Calculated properties

We ran MACE-MPA-0 (machine-learned potential) on Hf4Zr3N7 (R-3m) and found that its lowest optical phonon frequency at Γ (imaginary shown as negative) is 55.58 cm-1.

When ordered Ga0.5Al0.5As0.5Sb0.5 (R3m, rhombohedral) (ε_biax = +2% in the (0001) plane, all other strains zero) is calculated with GGA-PBE, the lowest optical phonon frequency at Γ (imaginary shown as negative) is 57.62 cm-1.

When Ba3P (P6_3/mcm, hexagonal) (under 2 GPa) is calculated with MACE-MPA-0 (machine-learned potential), the lowest optical phonon frequency at Γ (imaginary shown as negative) is 25.19 cm-1.

We ran MACE-MPA-0+D3(BJ) (machine-learned potential) on YLuO3 (R32, rhombohedral) and found that its lowest optical phonon frequency at Γ (imaginary shown as negative) is 131.1 cm-1.

We ran GGA-PBE on NbMo2 (Fmmm, orthorhombic) and found that its lowest optical phonon frequency at Γ (imaginary shown as negative) is 145.1 cm-1.

When alpha-cristobalite SiO2 (P41212) (at 1.5 GPa) is calculated with GGA-PBEsol, the lowest optical phonon frequency at Γ (imaginary shown as negative) is 71.75 cm-1.

When WTi3SSe7 (P3m1) is calculated with GFN1-xTB (tight binding) (remark: doubtful: it relaxed to a cell whose proportions differ from the given one's by over 8%), the lowest optical phonon frequency at Γ (imaginary shown as negative) is -28.82 cm-1.

When antiperovskite Sr3SnO (Pm-3m) is calculated with GGA-PBE, the lowest optical phonon frequency at Γ (imaginary shown as negative) is 76.41 cm-1.

We ran GGA-PBEsol on PbZnSeTe (P3m1) and found that its lowest optical phonon frequency at Γ (imaginary shown as negative) is 18.40 cm-1.

When HfSiO4 (F-43m) is calculated with GGA-PBEsol, the lowest optical phonon frequency at Γ (imaginary shown as negative) is 54.32 cm-1, the mean clamped-ion dielectric constant is 2.243, the n_avg (long-wavelength limit, mean over directions) is 1.498 and the birefringence Δn (ne − no) is 0.000. In experiments on HfSiO4 (phase not stated), the electronic permittivity is 3.8.

We ran GGA-PBEsol on tetragonal LaOF and found that its lowest optical phonon frequency at Γ (imaginary shown as negative) is -47.43 cm-1, its mean clamped-ion dielectric constant is 3.731, its n_avg (long-wavelength limit, mean over directions) is 1.932 and its birefringence Δn (ne − no) is -0.097.

When LuGaO3 (R3c) is calculated with LDA, the lowest optical phonon frequency at Γ (imaginary shown as negative) is 127.8 cm-1, the mean clamped-ion dielectric constant is 4.459, the n_avg (long-wavelength limit, mean over directions) is 2.112 and the birefringence Δn (ne − no) is -0.050.